Within PBEsol, tetragonal ordered Ti0.5Zr1.5Pd [P4mm] is found to have a calculated band gap of 0.00 eV.